First-principles data

compound	system	theory	remark	result
free pair of neutral silicon and rhodium atoms	pair energy minus the sum of the isolated-atom energies, lowest state found	scalar-relativistic CCSD(T)	not checked against measurements	V(r = 0.5 Å) 1178.4 eV; V(r = 0.6 Å) 672.5 eV; V(r = 0.7 Å) 407.5 eV; V(r = 0.8 Å) 254.3 eV; V(r = 0.9 Å) 158.7 eV; V(r = 1 Å) 96.69 eV
an isolated pair of neutral H and Sn atoms	lowest electronic state found, relative to the separate atoms	scalar-relativistic PBE0	not checked against measurements	V(r = 0.05 Å) 9349.8 eV; V(r = 0.07 Å) 5837.2 eV; V(r = 0.1 Å) 3391.1 eV; V(r = 0.125 Å) 2343.3 eV; V(r = 0.15 Å) 1706.6 eV; V(r = 0.2 Å) 1014.8 eV
an isolated pair of neutral Na and In atoms	lowest electronic state found, relative to the separate atoms	scalar-relativistic Hartree-Fock	not checked against measurements	V(r = 1.8 Å) 5.138 eV; V(r = 2 Å) 2.950 eV; V(r = 2.2 Å) 1.538 eV; V(r = 2.4 Å) 0.699 eV; V(r = 2.6 Å) 0.228 eV
free pair of neutral lithium and chromium atoms	pair energy minus the sum of the isolated-atom energies, lowest state found	scalar-relativistic r²SCAN	not checked against measurements	V(r = 2.2 Å) -0.417 eV
free pair of neutral boron and oxygen atoms	pair energy minus the sum of the isolated-atom energies, lowest state found	scalar-relativistic MP2	not checked against measurements	V(r = 0.25 Å) 628.3 eV; V(r = 0.3 Å) 421.8 eV; V(r = 0.35 Å) 298.6 eV; V(r = 0.4 Å) 221.2 eV; V(r = 0.45 Å) 169.1 eV; V(r = 0.5 Å) 127.2 eV
free pair of neutral scandium and arsenic atoms	pair energy minus the sum of the isolated-atom energies, lowest state found	scalar-relativistic MP2	not checked against measurements	V(r = 2.2 Å) -2.498 eV
free pair of neutral manganese and xenon atoms	pair energy minus the sum of the isolated-atom energies, lowest state found	scalar-relativistic ωB97M-V	not checked against measurements	V(r = 3.5 Å) 0.087 eV; V(r = 3.75 Å) 0.026 eV
free pair of neutral potassium and scandium atoms	pair energy minus the sum of the isolated-atom energies, lowest state found	scalar-relativistic PBE0	not checked against measurements	V(r = 0.2 Å) 7754.0 eV; V(r = 0.25 Å) 4981.8 eV; V(r = 0.3 Å) 3288.2 eV; V(r = 0.35 Å) 2253.8 eV; V(r = 0.4 Å) 1602.5 eV; V(r = 0.45 Å) 1169.8 eV